Calculated properties

According to SCAN, a nanosheet of beta-CuI (space group P-3m1) (3-layer) has an ionization energy of 4.94 eV. Measurements on CuI (F-43m) find an ionisation energy of 5.2 eV.
At the r2SCAN meta-GGA level, a neutral V-on-Si antisite in VSi2 (space group I4/mmm) (27-atom cell, V-rich) shows an E_form of 0.27 eV.
At the rVV10 level, Ge_S (site 4 of 6) in NbS3-I (sublattice concentration 1/24) shows a DOS near EF (about ±0.4 eV) of 0.197 states/eV per atom.
According to DFT (PBEsol), Co1 Ni1 Pd1 (space group C2/m) has a DOS near EF (about ±0.2 eV) of 0.938 states/eV per atom, a degree of spin polarisation around EF of -69.61 %, a polycrystalline shear modulus in the Voigt-Reuss-Hill approximation of 94.40 GPa, a Hill-averaged Young's modulus of 247.3 GPa, a largest single-site spin moment (m_max) of 1.887 μ_B and a Poisson's ratio (Hill) of 0.310.
According to DFT (PBEsol), a (0001) film of Y4Ru2Ag (about 8 Å thick (on the ordered crystal's own axes)) has an a of 4.833 Å, an average nearest-neighbor distance of 2.943 Å and an out-of-plane distance between the outermost atoms of 6.000 Å.
At the HSE06 hybrid DFT level, Mg4PdAu2 (space group R-3m) (remark: doubtful: it includes the strain energy of another functional's geometry) shows a ΔEf of -0.63 eV/atom.
At the r2SCAN meta-GGA level, a (001) slab of B3 Ir1 Nb1 (space group Cmcm) (t_film = 4.7 Å) shows a work function Φ of 5.13 eV.
At the HSE06 hybrid DFT level, neutral He_i in Ru1 Y8 (space group P-62m) (calculated in a cell of 27 atoms) shows a DOS near EF (about ±0.4 eV) of 0.948 states/eV per atom.
At the HSE06 hybrid DFT level, neutral V_Hf in Fe1 Hf1 In5 (space group Pmmm) (calculated in a cell of 28 atoms) shows a DOS near EF (about ±0.4 eV) of 0.314 states/eV per atom, a total spin magnetic moment of the cell of 0.000 μ_B and a largest single-site spin moment (m_max) of 2.880 μ_B.
At the r2SCAN meta-GGA level, a (100) slab of Ga1 In5 P6 (space group C2) (t_film = 12.3 Å) shows a theoretical direct band gap of 1.509 eV.
According to HSE06+D3(BJ), Br_Se (site 4 of 4) in Al1 Se1 (space group P63mc) (sublattice concentration 1/24) has a theoretical largest energy gap near the Fermi level of 1.338 eV, a theoretical HOMO-LUMO energy gap ΔEHL of 0.000 eV, a total spin magnetic moment of the cell of 1 μ_B and a largest single-site spin moment (m_max) of 0.023 μ_B.
At the HSE06 hybrid DFT level, Ce_Th in K2 Se4 Sr1 Th1 (space group P2/m) (sublattice concentration 1/4) shows a substitutional energy of 0.49 eV.